Computed values

C2MoSi (P3m1, #156)
functional: MS1
near-Fermi-level density of states (DOS, window half-width ≈ 0.2 eV): 0.414 states/eV per atom